First-principles data

* CaSi on a GaAs(110) substrate: DFT (r2SCAN) specific interface energy γ_i -0.65 J/m^2
* HfC on an AlGaN₂(0001̄) substrate: DFT (r2SCAN) specific interface energy γ_i 0.56 J/m^2